Computed values

Task: estimate the ωB97M-V/SMD//B3LYP-D4 with 12 explicit outer waters result for the aqueous [SeO4]²⁻ ion (tetrahedral coordination, spin singlet).
Answer: mean total intrinsic atomic orbital charge on the outer waters -0.58 e

Q: What does ωB97M-V/SMD//B3LYP-D4 with 12 explicit outer waters give for [MoO2(H2O)4]2+ in water (octahedral, S = 0)?
A: The mean total intrinsic atomic orbital charge on the outer waters is 0.85 e.

Task: estimate the ωB97M-V/SMD//B3LYP-D4 with 12 explicit outer waters result for [CeO(H2O)6]2+ in water (pentagonal-bipyramidal geometry, singlet state).
Answer: mean total intrinsic atomic orbital charge on the outer waters 0.62 e

Q: What does ωB97M-V/SMD//B3LYP-D4 with 12 explicit outer waters give for [Si(OH)3(H2O)2]⁺ in aqueous solution (trigonal bipyramidal, spin multiplicity 1)?
A: The mean total intrinsic atomic orbital charge on the outer waters is 0.48 e.

Task: estimate the ωB97M-V/SMD//B3LYP-D4 with 12 explicit outer waters result for [Mg(H2O)6]2+ in water (octahedral, S = 0).
Answer: mean total intrinsic atomic orbital charge on the outer waters 0.54 e

Q: What does ωB97M-V/SMD//B3LYP-D4 with 12 explicit outer waters give for aqueous C2H8N2 (singlet; ligand, in any protonation state: ethylenediamine) (remark: a structure keeps a stray imaginary mode)?
A: The mean total intrinsic atomic orbital charge on the outer waters is -0.23 e.

Q: What does ωB97M-V/SMD//B3LYP-D4 with 12 explicit outer waters give for aqueous C3H8NO2⁺ (singlet, protonated at amine N and carboxyl O; ligand, in any protonation state: β-alaninate)?
A: The mean total intrinsic atomic orbital charge on the outer waters is 0.16 e.

Task: estimate the ωB97M-V/SMD//B3LYP-D4 with 12 explicit outer waters result for aqueous [WO2(OH)2(H2O)2] (octahedral, singlet).
Answer: mean total intrinsic atomic orbital charge on the outer waters 0.14 e

Task: estimate the ωB97M-V/SMD//B3LYP-D4 with 12 explicit outer waters result for [Pd(OH)2(H2O)4]2+ in water (octahedral, S = 0) (remark: a structure keeps a stray imaginary mode).
Answer: mean total intrinsic atomic orbital charge on the outer waters 0.77 e

Q: What does ωB97M-V/SMD//B3LYP-D4 with 12 explicit outer waters give for aqueous C6H5O7³⁻ (singlet, protonated at alcohol O; ligand, in any protonation state: citrate)?
A: The mean total intrinsic atomic orbital charge on the outer waters is -0.86 e.

Task: estimate the ωB97M-V/SMD//B3LYP-D4 with 12 explicit outer waters result for [W(OH)2(H2O)4]2+ in water (octahedral structure, 2S + 1 = 3).
Answer: mean total intrinsic atomic orbital charge on the outer waters 0.76 e

Q: What does ωB97M-V/SMD//B3LYP-D4 with 12 explicit outer waters give for [Au(OH)4]⁻ dissolved in water (SP-4 geometry, singlet spin state)?
A: The mean total intrinsic atomic orbital charge on the outer waters is -0.42 e.

Q: What does ωB97M-V/SMD//B3LYP-D4 with 12 explicit outer waters give for [Au(OH)(H2O)] in aqueous solution (linear coordination, spin singlet)?
A: The mean total intrinsic atomic orbital charge on the outer waters is 0.01 e.

Task: estimate the ωB97M-V/SMD//B3LYP-D4 with 12 explicit outer waters result for [Ir(H2O)6]³⁺(aq) (octahedral, S = 0).
Answer: mean total intrinsic atomic orbital charge on the outer waters 0.99 e

Q: What does ωB97M-V/SMD//B3LYP-D4 with 12 explicit outer waters give for the water-solvated [Zr(H2O)8]⁴⁺ cation (square antiprismatic, singlet)?
A: The mean total intrinsic atomic orbital charge on the outer waters is 1.18 e.

Task: estimate the ωB97M-V/SMD//B3LYP-D4 with 12 explicit outer waters result for [Ta(OH)4(H2O)2]⁺ in aqueous solution (octahedral, S = 0).
Answer: mean total intrinsic atomic orbital charge on the outer waters 0.45 e